Crystal  Space group  Functional  Remark  Result
Ba2MgAl2O6  #166  r²SCAN+D4  -  harmonic average of the effective mass of holes over crystal directions 1.224 m0; max. Γ phonon freq. (computed cell) 919.2 cm-1
Ga2SSe2  Imm2  HSE06 hybrid DFT  doubtful  harmonic average of the effective mass of holes over crystal directions 1.100 m0
LiZrIrGe  #216  mTASK  -  harmonic average of the effective mass of holes over crystal directions 0.599 m0
Mg2ScNbO6  C2/m  r²SCAN+D3(BJ)  -  harmonic average of the effective mass of holes over crystal directions 1.174 m0